DFT results

crystal, system, functional, "mean distance from S to 4 Ga neighbours (for the defect's S, 64-site cell, one k-point) [Å]"
zinc-blende gallium antimonide, "S replacing Sb, charge +1, Td symmetry", RPBE at r2SCAN's lattice, 2.548